Computed values

PBEsol ΔSCF on r2SCAN+rVV10 geometries gives an O atom (bonded to C; O-C 1.14 Å; one of 2 alike) of intact adsorbed Co(CO)3(NO) on clean NiSi(010) surface (indexed in Pnma with b as the shortest axis) (coverage 0.89 per nm²) (remark: its lab check passed, but had no case like this; the thin slab distorts; the surface is metastable, as it has a lower form; partly dissociated, with a bond stretched by over 18%; a bond of the surface opens) a core-level O 1s binding energy (from the Fermi level, calibrated to one measured line) of 532.74 eV. DFT (PBEsol) predicts that the band of the antisymmetric Hf-Cl stretch of Cl bonded to Hf (one mode per cell) at the reacting site before the step O-H* + O-HfCl3* → (O)2HfCl2* + HCl (earlier: HfCl4 binds at O-H and loses Cl as HCl) on (0001)-oriented α-Al2O3 with a hydroxylated surface (15.3 bridging OH sites/nm²) (1.4 nm² cell) (remark: not checked against measurements; less sure, as it couples to atoms that were held) has an infrared intensity (per cell, field normal to the surface) of 3.7 km/mol. r2SCAN+rVV10 gives polar orthorhombic (Pca21) ZrO2 with La on 3.12% of the cation sites, Al on 3.12% of the cation sites and compensating vacancies on 1.56% of the O sites (stress-free, one quasi-random Zr30LaAlO63 cell) an effective coordination number of O of 3.3 and a mean bond length of O of 2.135 Å. rev-vdW-DF2 predicts that the dissociation of adsorbed CH3C(CH)CH2 into adsorbed CH3C(CH)CH and H on W(110) (remark: not checked against measurements) has a reaction energy (each species adsorbed separately) of -0.54 eV. r2SCAN meta-GGA predicts that Sn segregant at the Ta-terminated Cu(111)/WC-type TaN(0001) coincidence interface (one solute atom per 0.66 nm², matched at 4:3 surface cells, rotated by 30°, TaN strained by -0.6% and -0.6%) (remark: this method missed its lab check; an idealized interface, with no sites tried inside the TaN; the host has moments that may be an artifact; the conductor would break within itself first) has a Rice-Wang change in the work of separation per solute atom (negative if embrittling) (solute on the Cu fracture surface) of -1.41 eV and a change in the work of separation per area (solute on the Cu fracture surface) of -0.34 J/m². RPBE//r2SCAN+rVV10 gives the ligand transfer F* + Hhfac → hfac* + HF, which hands hfac to the added Zr atom (originally bonded to 6 F) on β-ZrF4(100) with one added ZrF4 unit (1.54 nm² cell) (remark: not checked against measurements) an adsorption energy before reaction (negative if bound) of 0.04 eV, a reaction energy (from the separated reactants to the separated products) of 0.24 eV and a reaction energy (from the separated reactants to the adsorbed products, before desorption) of 1.06 eV. DD-r2SCAN gives fluorine at an interstitial site in zinc-blende SiGe (an ordered alloy, net spin 0 μB at charge +1 and 1 μB at charge 0) (remark: the same atoms are lower as another defect; one charge is never the lowest (negative U); such barriers missed their lab check, and real ones can be far lower) a Marcus capture barrier (electron capture at charge +1) of 0.00 eV, a classical capture barrier from the configuration-coordinate curves (hole capture at charge 0) of 0.20 eV and a Marcus capture barrier (hole capture at charge 0) of 0.27 eV. HSE06 hybrid DFT predicts that V_O defect in amorphous Ga-Zn oxide, Ga/Zn = 1/5 (150-atom sample no. 5) (remark: a learned potential made the glass; not checked against measurements; the RPA puts such levels lower in energy) has a transition level below conduction band (+2/0, between each charge's most stable site) of 0.12 eV. transition-state theory with Eckart tunneling on r2SCAN-D4//ωB97X-D3(BJ) gives the gas-phase insertion MoH2Cp2 + SiH2 → MoH(SiH3)Cp2 (remark: the same calculation in ωB97M-V missed its lab check on rates; in ωB97M-V at 300 °C it's limited by collisions, so only an upper bound; overstated, as the saddle lies below the reactants; may be far slower at low pressure) a log10 of the rate constant in cm³ molecule⁻¹ s⁻¹ (100 °C, high-pressure limit) of -9.4, a log10 of the rate constant in cm³ molecule⁻¹ s⁻¹ (200 °C, high-pressure limit) of -9.3, a log10 of the rate constant in cm³ molecule⁻¹ s⁻¹ (300 °C, high-pressure limit) of -9.3 and a log10 of the rate constant in cm³ molecule⁻¹ s⁻¹ (400 °C, high-pressure limit) of -9.2. ωB97M-V//ωB97X-D3(BJ) predicts that the gas-phase dissociative electron attachment e⁻ + Ti(SiCl3)Cl3 → Ti(SiCl3)Cl2⁻ + Cl (remark: not checked against measurements) has a thermochemical threshold energy at 0 K of 1.09 eV. rev-vdW-DF2 predicts that the elementary step CH3CCHCCH2* → CH3CCHCCH* + H* at the Al/Ir-terminated (110) surface of IrAl has a C-H distance in the transition state (breaking bond) of 1.55 Å, a magnitude of the transition state's imaginary frequency (rigid slab) of 870 cm-1, a net Bader charge on the adsorbate in the transition state of -1.07 e and a zero-point correction to the forward barrier of -0.14 eV. ωB97M-V//ωB97X-D3(BJ) gives the reaction NbO2Br(g) → NbOBr(g) + O(g) (remark: not checked against measurements) a bond dissociation energy at 0 K of 6.57 eV. r2SCAN meta-GGA predicts that an O atom (bonded to 1 In, 1 Ga and 1 Zn; 3.49 Å from the defect) at an O vacancy (charge +2; the missing O was bonded to 1 In, 1 Ga and 1 Zn; nearest metals Zn at 1.9 Å, In at 2.2 Å, Ga at 2.5 Å, Ga at 3.2 Å and Ga at 3.3 Å) in low-density a-InGaZnO4 (ρ = 4.75 g/cm³) (remark: such values missed their lab check; a learned potential made the glass) has a quadrupole coupling C_Q of ¹⁷O of 4.54 MHz and a field-gradient asymmetry η of 0.35. scalar-relativistic PBE0 predicts that an isolated pair of neutral Ne and Rh atoms (lowest electronic state found, relative to the separate atoms) (remark: not checked against measurements) has an interaction energy (0.2 Å apart) of 8430.7 eV, an interaction energy (0.25 Å apart) of 5198.5 eV, an interaction energy (0.3 Å apart) of 3384.4 eV, an interaction energy (0.35 Å apart) of 2321.0 eV, an interaction energy (0.4 Å apart) of 1661.6 eV and an interaction energy (0.45 Å apart) of 1217.2 eV. LAK with a full core hole on r2SCAN geometries gives an O atom (neighbours Zn at 2.05 Å (which has 4 O), Zn at 2.05 Å (4 O), Zn at 2.13 Å (3 O), In at 2.16 Å (5 O); 1.91 Å from the defect) at an O vacancy (charge 0; the missing O was bonded to 1 In and 3 Zn; nearest metals Zn at 1.4 Å, Zn at 1.8 Å, In at 2.0 Å, Zn at 2.5 Å and Zn at 3.1 Å) in amorphous In-Zn mixed oxide with a molar In-to-Zn ratio of 1:3 (remark: such values missed their lab check; a learned potential made the glass; the structure isn't a minimum in HSE06) a shift of the onset of the O K-edge absorption (relative to the same atom without the defect) of -0.94 eV and a shift of the centroid of the O K-edge absorption (relative to the same atom without the defect) of -0.07 eV. transition-state theory on rev-vdW-DF2//r2SCAN+rVV10 predicts that the reaction SiH2Cl2(g) → SiHCl2* + H* (dissociative adsorption) at the two atoms of one dimer (bare Si and bare Si) on clean Si(001)-2x1 (2.36 nm² cell) (remark: r2SCAN+rVV10 missed its lab check on barriers) has a log10 of the rate of crossing the barrier in s⁻¹ (from the gas at 1 Torr, per free site, 400 °C) of 2.0, a log10 of the rate of crossing the barrier in s⁻¹ (from the gas at 1 Torr, per free site, 600 °C) of 1.9, a log10 of the rate of crossing the barrier in s⁻¹ (from the gas at 1 Torr, per free site, 800 °C) of 1.9, a log10 of the rate of crossing the barrier in s⁻¹ (from the gas at 1 Torr, per free site, 1000 °C) of 1.9, a log10 of the rate constant of crossing the barrier in s⁻¹ (from the adsorbed state, 400 °C) of 10.6 and a log10 of the rate constant of crossing the barrier in s⁻¹ (from the adsorbed state, 600 °C) of 11.0.